Ti3BO [Pnma], (010) surface by DFT-r2SCAN => surface energy σ 2.27 J m⁻²
orthorhombic ordered Cs0.25K0.5Li0.25Ge(011) surface [Pnma] by DFT-r2SCAN (remark: perhaps lowered by a distortion) => surface energy σ 0.32 J m⁻²